Calculated properties

Within r2SCAN, orthorhombic TiVO4 (space group Cmcm, orthorhombic) is found to have a magnetization M of 0.2 μ_B/atom.